r2SCAN meta-GGA predicts that Ti2CuN in P63/mmc, #194 has a volume of 12.4 Å3/atom.
r2SCAN meta-GGA gives Ti2CH in P3m1, #156 a volume of 10.2 Å3/atom.
band-to-band tunnelling in the simulated diode, from HSE06-matched PBE bands predicts that a 0.96-µm-thick Al2AsSb layer doped at 1 × 10¹⁵ cm⁻³ (remark: an upper limit) has a log₁₀ J_tun at breakdown of -20 A/cm².
r²SCAN gives AlSb containing 10^19.95 Zn atoms/cm³, grown at 900 °C and anion richness 0.8 (0 = anion-poor, 1 = anion-rich) a log10 of the free hole concentration p in cm⁻³ of 19.95, an acceptor energy level of 0.0334 eV and a supersaturation Δμ of -0.449 eV.
the study of a defect (r²SCAN, along one configuration coordinate) predicts that Zr on Nb's site in Rb3K5Nb8N16 in P-1 has a Huang-Rhys factor of the defect of 2.9.
DFT-LDA predicts that Lu2Pd in I4/mmm, #139 (compare: structure) has a V0 (LDA) of 21.75 Å3/atom and a LDA formation energy of -0.558 eV per atom.
RPBE gives a (112)-oriented surface of SmAuSb2 in P4/nmm, #129 a dissociation barrier of adsorbed NH3 (RPBE) of 1.53 eV, a dissociative adsorption barrier of gas-phase NH3 (RPBE) of 0.75 eV, a dissociative chemisorption energy of NH3 with fragments on neighbouring sites at the RPBE level of 0.25 eV, an ETS for NH3 dissociation in RPBE of 0.75 eV and an adsorption energy of intact NH3 (RPBE) of -0.78 eV.
the learned potential PET-MAD, at its own relaxed structure and not DFT's predicts that AgPaTe3 in Cmcm, #63 has a volume V after geometry optimisation with a machine-learned force field of 29.42 Å3/atom, a formation energy from a machine learning potential at its own optimized geometries of -0.809 eV per atom and a formation energy with respect to competing phases, with relaxations and energies from the same ML interatomic potential of 6 meV per atom.